Calculated properties

r2SCAN+rVV10 predicts that non-crystalline 30.7Al2O3-45.8SiO2-23.5BaO (mol%) (remark: a learned potential made the glass) has a mean Born charge of Al of 2.61 e, a mean Born charge of Ba of 2.59 e, a mean Born charge of O of -1.74 e and a mean Born charge of Si of 3.03 e.

DFT-HSE06 predicts that chlorine on the oxygen site in non-crystalline Al25Hf12.5O62.5 (mean across sites, Fermi energy at the valence band edge, with molecular Cl2 and molecular O2 as reference states) (remark: this method failed its lab check; a learned potential made the glass) has a formation energy for q = +1 of 0.42 eV.

r2SCAN+rVV10 gives non-crystalline 78HfO2-22WO3 (mol%) (remark: a learned potential made the glass; this method failed its lab check; its conductivities tend to be low) a harmonic Allen-Feldman heat conductivity at 300 K of 0.675 W m⁻¹ K⁻¹ and an α(300 K) of 0.292 mm²/s.

DFT-r2SCAN gives a-Co65Fe22Nb13 (remark: a learned potential made the glass; some cells are partly ordered) a harmonic heat capacity at 500 K of 0.387 J g⁻¹ K⁻¹ and a harmonic heat capacity at 600 K of 0.390 J g⁻¹ K⁻¹.